Simulation summary

## ZrPt6Sn in P4/mmm, (112) surface
r2SCAN+rVV10 results
surface energy: 2.01 J/m2

## TaVO5 in Pnma
r2SCAN results
energy of a vacancy of O in a face: 3.61 eV

## Ag2S2O7 in P-1
r2SCAN+rVV10 results
density: 4.75 g/cm³
energy above competing phases: -52 meV/atom
cohesive energy: 4.07 eV/atom

## Ta2Se in P4/nmm, (001)-oriented surface
BEEF-vdW, on RPBE's structures results
adsorption energy of H by BEEF-vdW: 0.41 eV

## Li5ScO4 in P2/m
r2SCAN results
density: 2.73 g/cm³
energy above competing phases: 27 meV/atom
cohesive energy: 4.79 eV/atom

## Cs4KBi4 in C2/m, (001) surface
r2SCAN+rVV10 results
surface energy: 0.27 J/m2

## Y5HfRh6 in Immm
r2SCAN results
bulk modulus: 125 GPa

## Ga2BiP in I-42d, neutral V(Ga) defect, under gallium-rich conditions
r2SCAN results
defect formation energy: 2.19 eV

## BaInBi in P3m1
r2SCAN+rVV10 results
remark: with spin-orbit coupling
energy above competing phases: 61 meV/atom

## Ge3Te2Se in P-3m1, (10-12)-oriented surface
r2SCAN+rVV10 results
surface energy: 0.33 J/m2

## Ta16W16Ni in R-3m, spin-unpolarized
r2SCAN results
energy of formation: 0.10 eV/atom

## TiNbN2 in P4/mmm
r2SCAN+rVV10 results
density: 6.94 g/cm³
energy above competing phases: 116 meV/atom
cohesive energy: 6.92 eV/atom
states at Fermi level: 0.43 per eV per atom

## CaLu2O4 in Cmcm
HSE06 results
calculated least direct gap: 4.97 eV
calculated band gap with spin-orbit coupling: 4.73 eV

## CaGe(BO3)2 in R-3
DD-r2SCANH with spin-orbit coupling results
calculated band gap: 8.69 eV

## YPd2P2 in I4/mmm
LDA results
energy of formation: -1.06 eV/atom

## La2Ga6Al in P-3m1
revTPSS results
density: 6.67 g/cm³
states at Fermi level: 0.30 per eV per atom

## Cu2Mg28AlO28(AsO4) in Cmmm, spin-unpolarized
r2SCANh results
calculated band gap: 2.11 eV

## Mg15CrS16 in I4/mmm
r2SCANh results
energy of formation: -1.66 eV/atom

## ScZr3O in Pm-3m
r2SCAN+rVV10 results
shear modulus: 64 GPa
Young's modulus: 164 GPa

## LaNi2Si in Cmcm
r2SCAN results
net moment: 0.00 μB/atom

## Co2Sn3S3 in R-3
r2SCAN results
bulk modulus: 99 GPa

## iseite (Mn2Mo3O8), neutral V(O) defect
r2SCAN results
change of the net moment by a vacancy: 0.00 μB

## As2Te2S in R-3m
HSE06 results
calculated least direct gap: 1.11 eV

## Ca2Cu3 in Cmcm, (010)-oriented surface, slab: large
r2SCAN results
adsorption energy of H2O by r2SCAN: -0.76 eV
adsorption energy of NH3 by r2SCAN: -0.72 eV
adsorption energy of H2O less that of NH3 by r2SCAN: -0.042 eV

## Cu2BeSnS4 in I-42m, (001)-oriented surface
r2SCAN results
ionization energy: 4.84 eV

## DyIr2Si2 in I4/mmm, (001)-oriented surface
r2SCAN results
surface energy: 1.71 J/m2

## MgHgCd2S4 in I-42m
r2SCAN results
electronic permittivity by r2SCAN: 5.48

## Gd2Ru3Al in R-3m
r2SCAN results
mean surface energy of the equilibrium shape: 1.76 J/m²
share of the equilibrium shape on its main form of face: 29 %
flatness of the equilibrium shape: 1.02
elongation of the equilibrium shape: 1
sphericity of the equilibrium shape: 0.98
formation energy of a 5 nm particle: -0.201 eV per atom

## Bi6WO12 in R-3
r2SCAN results
shear modulus: 28 GPa
Young's modulus: 74 GPa

## Ti2VO4 in C2/m, (31-1)-oriented surface, on: cation
r2SCAN+U results
adsorption energy of H2O on a metal or metalloid ion: -0.83 eV
adsorption energy of NH3 on a metal or metalloid ion: -0.92 eV
adsorption energy of H2O on a metal or metalloid ion less that of NH3: 0.08 eV

## CaY2S4 in Pnma
HSE06 results
volume: 23.6 Å³/atom

## AgAlSnS4 in P4_322
r2SCANh results
calculated band gap: 1.89 eV